Pt2YLa2 (P4/mbm), neutral platinum vacancy defect (v(Pt)), periodic cell with 30 atoms by SG4 → N(E) within ~0.4 eV of E_F 1.027 states/eV per atom
CuAg5Sn2Sb2 (Pm) by HSE06 → N(E) within ~0.4 eV of E_F 0.336 states/eV per atom, mixing energy relative to Ag3SnSb and Cu3SnSb in the P21/m structure 6.631 meV atom⁻¹
LiIrBi2O6 (R3), Pb substituting for Bi (site 1 of 2), 1 in 8 by PBEsol → N(E) within ~0.4 eV of E_F 0.452 states/eV per atom
In2Cu3 (P-3m1), neutral indium vacancy defect (v(In)), periodic cell with 45 atoms by HSE06 (remark: doubtful) → N(E) within ~0.4 eV of E_F 0.190 states/eV per atom
Mg6CoSn2 (P-62m), neutral Sn-on-Mg antisite (13-fold site), 27-atom cell by vdW-DF-cx → N(E) within ~0.4 eV of E_F 0.408 states/eV per atom, spin polarization near E_F -2.91 %, largest local spin magnetic moment μ_spin 0.795 μB
V3NbN5 (Cm) by r2SCAN → N(E) within ~0.4 eV of E_F 0.414 states/eV per atom, mixing energy relative to Nb4N5 and V4N5 in the I4/m structure 19.27 meV atom⁻¹
Pd7Sr3Si2 (C2/m), neutral palladium vacancy defect (v(Pd)) (6-fold site), periodic cell with 36 atoms by HSE06 → N(E) within ~0.4 eV of E_F 0.339 states/eV per atom
TiCu2Al (P4mm), Sc substituting for Ti (site 2 of 3), 1 in 12 by r²SCAN+SOC → N(E) within ~0.4 eV of E_F 0.454 states/eV per atom
AlIrTa (P-62m), platinum replacing iridium (Pt(Ir)) (next to 6 Al, 2 Ir and 3 Ta), 1-in-9 replacement by v2-sregTM → N(E) within ~0.4 eV of E_F 0.442 states/eV per atom
Co7Zr4Ge6 (Im-3m), calcium replacing zirconium (Ca(Zr)), 1-in-8 replacement by AM05 (remark: doubtful: the average over energy may be far from the value at the Fermi level itself, and can even change the other way) → N(E) within ~0.4 eV of E_F 0.506 states/eV per atom
HfNbTi2O8 (Pmm2), neutral Ti vacancy (site 2 of 2), 24-atom cell by r2SCAN → N(E) within ~0.4 eV of E_F 0.000 states/eV per atom
Ir2Ca3Si4 (C2/m), neutral iridium-on-calcium antisite defect (Ir(Ca)) (15-fold site), periodic cell with 27 atoms by r2SCAN → N(E) within ~0.4 eV of E_F 0.365 states/eV per atom
SnAl3IrY3Ge (P3), neutral germanium-on-aluminum antisite defect (Ge(Al)), periodic cell with 27 atoms by r²SCAN+D3(BJ) → N(E) within ~0.4 eV of E_F 0.318 states/eV per atom
Nb3Ta2TiC3 (R3), neutral titanium vacancy defect (v(Ti)), periodic cell with 36 atoms by r2SCAN → N(E) within ~0.4 eV of E_F 0.528 states/eV per atom
Ta6S11Br (P3), dopants on mutually distant sites by OFR2 → N(E) within ~0.4 eV of E_F 0.532 states/eV per atom
SrCaPd4Sn2 (P-6m2), Sb substituting for Sn, 1 in 8 by r2SCAN → N(E) within ~0.4 eV of E_F 0.470 states/eV per atom